Computed values

1. amorphous SiO2 surface carrying 4.1 × 10¹⁴ OH/cm², band of the antisymmetric Si-O stretch of O bonded to two Si (one mode per cell) at the reacting site after the step O-H* + SiHCl3 → O-SiHCl2* + HCl, in-plane cell area of 1.5 nm²: rev-vdW-DF2 (remark: not checked against measurements; one small patch, and a learned potential made the glass; the product may have lower forms) out-of-plane IR intensity per cell 210 km/mol
2. Si(100)-(2×1), with one H on each dimer atom, band of the C-C stretch of CH3 bonded to C (mixed with the rock of CH3 bonded to N; rock of CH3 bonded to C; one mode per cell) at the reacting site after the step Si-H* + Hf(NEtMe)4 → Si-NEtMe* + HfH(NEtMe)3, 1.2 nm² cell: r2SCAN+rVV10 (remark: not checked against measurements; this method's intensities are noisy on Si and Ge, and weak ones by twofold or more; the product may have lower forms) out-of-plane IR intensity per cell 18 km/mol